DFT results

- junction between SrZrₓTi₁₋ₓO₃ (x = 0.25) and LaₓY₁₋ₓScO₃ (x = 0.5), strained to SrZr₀.₂₅Ti₀.₇₅O₃ (001): a dielectric-dependent hybrid + spin-orbit coupling (remark: this method failed a lab check: barrier for electrons) conduction band lineup (La₀.₅Y₀.₅ScO₃ measured from SrZr₀.₂₅Ti₀.₇₅O₃) 2.61 eV
- junction between Si₁₋ₓGeₓ (x = 0.9375) and Si₁₋ₓGeₓ (x = 0.59375), strained to Si₀.₃₇₅Ge₀.₆₂₅ (001): HSE06 + spin-orbit coupling conduction band lineup (Si₀.₄₀₆₂₅Ge₀.₅₉₃₇₅ measured from Si₀.₀₆₂₅Ge₀.₉₃₇₅) -0.185 eV, valence band lineup (Si₀.₀₆₂₅Ge₀.₉₃₇₅ measured from Si₀.₄₀₆₂₅Ge₀.₅₉₃₇₅) 0.346 eV, computed bandgap of Si₀.₀₆₂₅Ge₀.₉₃₇₅ 0.769 eV, computed bandgap of Si₀.₄₀₆₂₅Ge₀.₅₉₃₇₅ 0.931 eV
- Si0.8125Ge0.1875/Si0.875Sn0.125 on Si(001): HSE06 + spin-orbit coupling conduction band lineup (Si₀.₈₇₅Sn₀.₁₂₅ measured from Si₀.₈₁₂₅Ge₀.₁₈₇₅) -0.0855 eV, valence band lineup (Si₀.₈₁₂₅Ge₀.₁₈₇₅ measured from Si₀.₈₇₅Sn₀.₁₂₅) -0.295 eV, computed bandgap of Si₀.₈₁₂₅Ge₀.₁₈₇₅ 0.980 eV, computed bandgap of Si₀.₈₇₅Sn₀.₁₂₅ 0.600 eV
- junction between Si₁₋ₓGeₓ (x = 0.5) and Si₁₋ₓGeₓ (x = 0.375), strained to Si₀.₇₅Ge₀.₂₅ (001): HSE06 + spin-orbit coupling conduction band lineup (Si₀.₆₂₅Ge₀.₃₇₅ measured from Si₀.₅Ge₀.₅) -0.0545 eV, valence band lineup (Si₀.₅Ge₀.₅ measured from Si₀.₆₂₅Ge₀.₃₇₅) 0.128 eV, computed bandgap of Si₀.₅Ge₀.₅ 0.902 eV, computed bandgap of Si₀.₆₂₅Ge₀.₃₇₅ 0.976 eV
- junction between HgₓZn₁₋ₓTe (x = 0.6875) and HgₓZn₁₋ₓTe (x = 0.0625), strained to Zn₀.₈₇₅Cd₀.₁₂₅Te (001): HSE06 + spin-orbit coupling conduction band lineup (Hg₀.₀₆₂₅Zn₀.₉₃₇₅Te measured from Hg₀.₆₈₇₅Zn₀.₃₁₂₅Te) 1.12 eV, valence band lineup (Hg₀.₆₈₇₅Zn₀.₃₁₂₅Te measured from Hg₀.₀₆₂₅Zn₀.₉₃₇₅Te) 0.381 eV, computed bandgap of Hg₀.₆₈₇₅Zn₀.₃₁₂₅Te 0.242 eV, computed bandgap of Hg₀.₀₆₂₅Zn₀.₉₃₇₅Te 1.74 eV
- junction between InₓGa₁₋ₓAs (x = 0.4375) and InₓAl₁₋ₓAs (x = 0.75), strained to In₀.₅Al₀.₅As (001): HSE06 + spin-orbit coupling conduction band lineup (In₀.₇₅Al₀.₂₅As measured from In₀.₄₃₇₅Ga₀.₅₆₂₅As) 0.167 eV, valence band lineup (In₀.₄₃₇₅Ga₀.₅₆₂₅As measured from In₀.₇₅Al₀.₂₅As) 0.0692 eV, computed bandgap of In₀.₄₃₇₅Ga₀.₅₆₂₅As 0.645 eV, computed bandgap of In₀.₇₅Al₀.₂₅As 0.881 eV
- junction between InAs and In₀.₂₅Al₀.₆₂₅Ga₀.₁₂₅As₀.₄₃₇₅Sb₀.₅₆₂₅, strained to InP (001): HSE06 + spin-orbit coupling conduction band lineup (In₀.₂₅Al₀.₆₂₅Ga₀.₁₂₅As₀.₄₃₇₅Sb₀.₅₆₂₅ measured from InAs) 1.18 eV, valence band lineup (InAs measured from In₀.₂₅Al₀.₆₂₅Ga₀.₁₂₅As₀.₄₃₇₅Sb₀.₅₆₂₅) -0.166 eV, computed bandgap of InAs 0.319 eV, computed bandgap of In₀.₂₅Al₀.₆₂₅Ga₀.₁₂₅As₀.₄₃₇₅Sb₀.₅₆₂₅ 1.33 eV
- junction between GaAs₁₋ₓSbₓ (x = 0.6875) and AlSb, strained to GaAs₀.₃₁₂₅Sb₀.₆₈₇₅ (001): HSE06 + spin-orbit coupling conduction band lineup (AlSb measured from GaAs₀.₃₁₂₅Sb₀.₆₈₇₅) 0.429 eV, valence band lineup (GaAs₀.₃₁₂₅Sb₀.₆₈₇₅ measured from AlSb) 0.185 eV, computed bandgap of GaAs₀.₃₁₂₅Sb₀.₆₈₇₅ 0.605 eV, computed bandgap of AlSb 1.22 eV
- junction between InₓGa₁₋ₓAs (x = 0.8125) and GaAs₁₋ₓSbₓ (x = 0.25), strained to InP (001): HSE06 + spin-orbit coupling conduction band lineup (GaAs₀.₇₅Sb₀.₂₅ measured from In₀.₈₁₂₅Ga₀.₁₈₇₅As) 0.385 eV, valence band lineup (In₀.₈₁₂₅Ga₀.₁₈₇₅As measured from GaAs₀.₇₅Sb₀.₂₅) -0.206 eV, computed bandgap of In₀.₈₁₂₅Ga₀.₁₈₇₅As 0.421 eV, computed bandgap of GaAs₀.₇₅Sb₀.₂₅ 0.600 eV
- In0.4375Ga0.5625As0.9375Sb0.0625/Al0.5625Ga0.4375As0.375Sb0.625 on InP(001): HSE06 + spin-orbit coupling conduction band lineup (Al₀.₅₆₂₅Ga₀.₄₃₇₅As₀.₃₇₅Sb₀.₆₂₅ measured from In₀.₄₃₇₅Ga₀.₅₆₂₅As₀.₉₃₇₅Sb₀.₀₆₂₅) 1.03 eV, valence band lineup (In₀.₄₃₇₅Ga₀.₅₆₂₅As₀.₉₃₇₅Sb₀.₀₆₂₅ measured from Al₀.₅₆₂₅Ga₀.₄₃₇₅As₀.₃₇₅Sb₀.₆₂₅) -0.204 eV, computed bandgap of In₀.₄₃₇₅Ga₀.₅₆₂₅As₀.₉₃₇₅Sb₀.₀₆₂₅ 0.539 eV, computed bandgap of Al₀.₅₆₂₅Ga₀.₄₃₇₅As₀.₃₇₅Sb₀.₆₂₅ 1.37 eV
- junction between Si₁₋ₓGeₓ (x = 0.1875) and Ge, strained to Si (110): HSE06 + spin-orbit coupling conduction band lineup (Ge measured from Si₀.₈₁₂₅Ge₀.₁₈₇₅) 0.105 eV, valence band lineup (Si₀.₈₁₂₅Ge₀.₁₈₇₅ measured from Ge) -0.887 eV, computed bandgap of Si₀.₈₁₂₅Ge₀.₁₈₇₅ 0.955 eV, computed bandgap of Ge 0.173 eV
- junction between InₓGa₁₋ₓN (x = 0.25) and AlₓGa₁₋ₓN (x = 0.6875), strained to GaN (101̄0): HSE06 + spin-orbit coupling conduction band lineup (Al₀.₆₈₇₅Ga₀.₃₁₂₅N measured from In₀.₂₅Ga₀.₇₅N) 1.27 eV, computed bandgap of In₀.₂₅Ga₀.₇₅N 2.43 eV, computed bandgap of Al₀.₆₈₇₅Ga₀.₃₁₂₅N 4.28 eV
- junction between InₓGa₁₋ₓAs (x = 0.5) and GaAs₁₋ₓSbₓ (x = 0.3125), strained to In₀.₃₇₅Al₀.₆₂₅As (001): HSE06 + spin-orbit coupling conduction band lineup (GaAs₀.₆₈₇₅Sb₀.₃₁₂₅ measured from In₀.₅Ga₀.₅As) 0.330 eV, valence band lineup (In₀.₅Ga₀.₅As measured from GaAs₀.₆₈₇₅Sb₀.₃₁₂₅) -0.275 eV, computed bandgap of In₀.₅Ga₀.₅As 0.703 eV, computed bandgap of GaAs₀.₆₈₇₅Sb₀.₃₁₂₅ 0.758 eV
- junction between Si₀.₀₆₂₅Ge₀.₉₀₆₂₅Sn₀.₀₃₁₂₅ and Si, strained to Si₀.₇₅Ge₀.₂₅ (110): HSE06 + spin-orbit coupling conduction band lineup (Si measured from Si₀.₀₆₂₅Ge₀.₉₀₆₂₅Sn₀.₀₃₁₂₅) -0.229 eV, valence band lineup (Si₀.₀₆₂₅Ge₀.₉₀₆₂₅Sn₀.₀₃₁₂₅ measured from Si) 0.949 eV, computed bandgap of Si₀.₀₆₂₅Ge₀.₉₀₆₂₅Sn₀.₀₃₁₂₅ 0.332 eV, computed bandgap of Si 1.05 eV
- junction between InₓGa₁₋ₓAs (x = 0.3125) and Al₀.₆₂₅Ga₀.₃₇₅As₀.₅Sb₀.₅, strained to In₀.₅₆₂₅Al₀.₄₃₇₅As (001): HSE06 + spin-orbit coupling conduction band lineup (Al₀.₆₂₅Ga₀.₃₇₅As₀.₅Sb₀.₅ measured from In₀.₃₁₂₅Ga₀.₆₈₇₅As) 1.01 eV, valence band lineup (In₀.₃₁₂₅Ga₀.₆₈₇₅As measured from Al₀.₆₂₅Ga₀.₃₇₅As₀.₅Sb₀.₅) -0.00539 eV, computed bandgap of In₀.₃₁₂₅Ga₀.₆₈₇₅As 0.551 eV, computed bandgap of Al₀.₆₂₅Ga₀.₃₇₅As₀.₅Sb₀.₅ 1.55 eV
- junction between Ge and Si₁₋ₓGeₓ (x = 0.28125), strained to Si₀.₇₅Ge₀.₂₅ (001): HSE06 + spin-orbit coupling conduction band lineup (Si₀.₇₁₈₇₅Ge₀.₂₈₁₂₅ measured from Ge) -0.322 eV, valence band lineup (Ge measured from Si₀.₇₁₈₇₅Ge₀.₂₈₁₂₅) 0.755 eV, computed bandgap of Ge 0.583 eV, computed bandgap of Si₀.₇₁₈₇₅Ge₀.₂₈₁₂₅ 1.02 eV
- junction between InAs and Al₀.₅₆₂₅Ga₀.₄₃₇₅As₀.₃₁₂₅Sb₀.₆₈₇₅, strained to InP (001): HSE06 + spin-orbit coupling conduction band lineup (Al₀.₅₆₂₅Ga₀.₄₃₇₅As₀.₃₁₂₅Sb₀.₆₈₇₅ measured from InAs) 1.16 eV, valence band lineup (InAs measured from Al₀.₅₆₂₅Ga₀.₄₃₇₅As₀.₃₁₂₅Sb₀.₆₈₇₅) -0.216 eV, computed bandgap of InAs 0.319 eV, computed bandgap of Al₀.₅₆₂₅Ga₀.₄₃₇₅As₀.₃₁₂₅Sb₀.₆₈₇₅ 1.26 eV
- junction between Ge₁₋ₓSnₓ (x = 0.125) and Si₁₋ₓGeₓ (x = 0.3125), strained to Si₀.₂₅Ge₀.₇₅ (001): HSE06 + spin-orbit coupling conduction band lineup (Si₀.₆₈₇₅Ge₀.₃₁₂₅ measured from Ge₀.₈₇₅Sn₀.₁₂₅) -0.370 eV, valence band lineup (Ge₀.₈₇₅Sn₀.₁₂₅ measured from Si₀.₆₈₇₅Ge₀.₃₁₂₅) 0.761 eV, computed bandgap of Si₀.₆₈₇₅Ge₀.₃₁₂₅ 0.730 eV
- junction between In₀.₁₂₅Ga₀.₈₇₅As₀.₆₂₅Sb₀.₃₇₅ and In₀.₂₅Al₀.₇₅As₀.₃₁₂₅Sb₀.₆₈₇₅, strained to InP (001): HSE06 + spin-orbit coupling conduction band lineup (In₀.₂₅Al₀.₇₅As₀.₃₁₂₅Sb₀.₆₈₇₅ measured from In₀.₁₂₅Ga₀.₈₇₅As₀.₆₂₅Sb₀.₃₇₅) 0.597 eV, valence band lineup (In₀.₁₂₅Ga₀.₈₇₅As₀.₆₂₅Sb₀.₃₇₅ measured from In₀.₂₅Al₀.₇₅As₀.₃₁₂₅Sb₀.₆₈₇₅) -0.0114 eV, computed bandgap of In₀.₁₂₅Ga₀.₈₇₅As₀.₆₂₅Sb₀.₃₇₅ 0.596 eV, computed bandgap of In₀.₂₅Al₀.₇₅As₀.₃₁₂₅Sb₀.₆₈₇₅ 1.18 eV
- In0.1875Ga0.8125P/ZnS0.25Se0.75 on In0.25Ga0.75P(110): HSE06 + spin-orbit coupling (remark: this method failed a lab check: barrier for electrons) conduction band lineup (ZnS₀.₂₅Se₀.₇₅ measured from In₀.₁₈₇₅Ga₀.₈₁₂₅P) -0.228 eV
- β-In0.25Ga1.75O3/β-Al0.5In0.25Ga1.25O3 on β-Al0.5In0.25Ga1.25O3(010): a dielectric-dependent hybrid + spin-orbit coupling conduction band lineup (β-Al₀.₅In₀.₂₅Ga₁.₂₅O₃ measured from β-In₀.₂₅Ga₁.₇₅O₃) 0.440 eV, computed bandgap of β-In₀.₂₅Ga₁.₇₅O₃ 4.82 eV, computed bandgap of β-Al₀.₅In₀.₂₅Ga₁.₂₅O₃ 5.13 eV
- junction between InₓGa₁₋ₓAs (x = 0.3125) and Al₀.₅Ga₀.₅As₀.₅Sb₀.₅, strained to In₀.₃₇₅Al₀.₆₂₅As (001): HSE06 + spin-orbit coupling conduction band lineup (Al₀.₅Ga₀.₅As₀.₅Sb₀.₅ measured from In₀.₃₁₂₅Ga₀.₆₈₇₅As) 0.941 eV, valence band lineup (In₀.₃₁₂₅Ga₀.₆₈₇₅As measured from Al₀.₅Ga₀.₅As₀.₅Sb₀.₅) -0.204 eV, computed bandgap of In₀.₃₁₂₅Ga₀.₆₈₇₅As 0.719 eV, computed bandgap of Al₀.₅Ga₀.₅As₀.₅Sb₀.₅ 1.46 eV
- junction between InAs and In₀.₁₈₇₅Al₀.₈₁₂₅As₀.₅Sb₀.₅, strained to In₀.₁₈₇₅Al₀.₈₁₂₅As₀.₅Sb₀.₅ (001): HSE06 + spin-orbit coupling conduction band lineup (In₀.₁₈₇₅Al₀.₈₁₂₅As₀.₅Sb₀.₅ measured from InAs) 1.19 eV, valence band lineup (InAs measured from In₀.₁₈₇₅Al₀.₈₁₂₅As₀.₅Sb₀.₅) 0.0534 eV, computed bandgap of InAs 0.315 eV, computed bandgap of In₀.₁₈₇₅Al₀.₈₁₂₅As₀.₅Sb₀.₅ 1.55 eV
- junction between Si₁₋ₓSnₓ (x = 0.125) and Si₁₋ₓGeₓ (x = 0.09375), strained to Si (001): HSE06 + spin-orbit coupling conduction band lineup (Si₀.₉₀₆₂₅Ge₀.₀₉₃₇₅ measured from Si₀.₈₇₅Sn₀.₁₂₅) 0.0577 eV, valence band lineup (Si₀.₈₇₅Sn₀.₁₂₅ measured from Si₀.₉₀₆₂₅Ge₀.₀₉₃₇₅) 0.389 eV, computed bandgap of Si₀.₈₇₅Sn₀.₁₂₅ 0.600 eV, computed bandgap of Si₀.₉₀₆₂₅Ge₀.₀₉₃₇₅ 1.05 eV
- GaAs0.125Sb0.875/AlAs on In0.41Al0.59As(001): HSE06 + spin-orbit coupling conduction band lineup (AlAs measured from GaAs₀.₁₂₅Sb₀.₈₇₅) -0.257 eV, valence band lineup (GaAs₀.₁₂₅Sb₀.₈₇₅ measured from AlAs) 1.30 eV, computed bandgap of GaAs₀.₁₂₅Sb₀.₈₇₅ 0.675 eV, computed bandgap of AlAs 1.71 eV
- In0.3125Ga0.6875As0.25Sb0.75/In0.375Al0.625As0.0625Sb0.9375 on GaSb(001): HSE06 + spin-orbit coupling conduction band lineup (In₀.₃₇₅Al₀.₆₂₅As₀.₀₆₂₅Sb₀.₉₃₇₅ measured from In₀.₃₁₂₅Ga₀.₆₈₇₅As₀.₂₅Sb₀.₇₅) 0.835 eV, valence band lineup (In₀.₃₁₂₅Ga₀.₆₈₇₅As₀.₂₅Sb₀.₇₅ measured from In₀.₃₇₅Al₀.₆₂₅As₀.₀₆₂₅Sb₀.₉₃₇₅) 0.0814 eV, computed bandgap of In₀.₃₁₂₅Ga₀.₆₈₇₅As₀.₂₅Sb₀.₇₅ 0.313 eV, computed bandgap of In₀.₃₇₅Al₀.₆₂₅As₀.₀₆₂₅Sb₀.₉₃₇₅ 1.23 eV
- junction between Ge and Si₁₋ₓGeₓ (x = 0.0625), strained to Si₀.₀₃Ge₀.₉₇ (001): HSE06 + spin-orbit coupling conduction band lineup (Si₀.₉₃₇₅Ge₀.₀₆₂₅ measured from Ge) -0.720 eV, valence band lineup (Ge measured from Si₀.₉₃₇₅Ge₀.₀₆₂₅) 0.494 eV, computed bandgap of Ge 0.715 eV, computed bandgap of Si₀.₉₃₇₅Ge₀.₀₆₂₅ 0.489 eV
- In0.4375Ga0.5625As/Al0.6875Ga0.3125As0.75Sb0.25 on In0.25Al0.75As(001): HSE06 + spin-orbit coupling conduction band lineup (Al₀.₆₈₇₅Ga₀.₃₁₂₅As₀.₇₅Sb₀.₂₅ measured from In₀.₄₃₇₅Ga₀.₅₆₂₅As) 0.792 eV, valence band lineup (In₀.₄₃₇₅Ga₀.₅₆₂₅As measured from Al₀.₆₈₇₅Ga₀.₃₁₂₅As₀.₇₅Sb₀.₂₅) 0.107 eV, computed bandgap of In₀.₄₃₇₅Ga₀.₅₆₂₅As 0.743 eV, computed bandgap of Al₀.₆₈₇₅Ga₀.₃₁₂₅As₀.₇₅Sb₀.₂₅ 1.64 eV
- junction between HgₓCd₁₋ₓSe (x = 0.25) and HgₓCd₁₋ₓSe (x = 0.6875), strained to GaSb (001): HSE06 + spin-orbit coupling conduction band lineup (Hg₀.₆₈₇₅Cd₀.₃₁₂₅Se measured from Hg₀.₂₅Cd₀.₇₅Se) -0.500 eV, valence band lineup (Hg₀.₂₅Cd₀.₇₅Se measured from Hg₀.₆₈₇₅Cd₀.₃₁₂₅Se) -0.233 eV, computed bandgap of Hg₀.₂₅Cd₀.₇₅Se 0.918 eV, computed bandgap of Hg₀.₆₈₇₅Cd₀.₃₁₂₅Se 0.185 eV
- junction between InₓGa₁₋ₓAs (x = 0.5625) and InₓAl₁₋ₓAs (x = 0.25), strained to InP (001): HSE06 + spin-orbit coupling conduction band lineup (In₀.₂₅Al₀.₇₅As measured from In₀.₅₆₂₅Ga₀.₄₃₇₅As) 0.817 eV, valence band lineup (In₀.₅₆₂₅Ga₀.₄₃₇₅As measured from In₀.₂₅Al₀.₇₅As) 0.335 eV, computed bandgap of In₀.₅₆₂₅Ga₀.₄₃₇₅As 0.601 eV, computed bandgap of In₀.₂₅Al₀.₇₅As 1.75 eV
- junction between Ge and Si₁₋ₓGeₓ (x = 0.5), strained to Si₀.₅Ge₀.₅ (001): HSE06 + spin-orbit coupling conduction band lineup (Si₀.₅Ge₀.₅ measured from Ge) -0.238 eV, valence band lineup (Ge measured from Si₀.₅Ge₀.₅) 0.525 eV, computed bandgap of Ge 0.681 eV, computed bandgap of Si₀.₅Ge₀.₅ 0.968 eV
- GaAs0.8125P0.1875/In0.1875Al0.8125P on GaAs(001): HSE06 + spin-orbit coupling conduction band lineup (In₀.₁₈₇₅Al₀.₈₁₂₅P measured from GaAs₀.₈₁₂₅P₀.₁₈₇₅) -0.233 eV, valence band lineup (GaAs₀.₈₁₂₅P₀.₁₈₇₅ measured from In₀.₁₈₇₅Al₀.₈₁₂₅P) 0.812 eV, computed bandgap of GaAs₀.₈₁₂₅P₀.₁₈₇₅ 1.46 eV, computed bandgap of In₀.₁₈₇₅Al₀.₈₁₂₅P 2.04 eV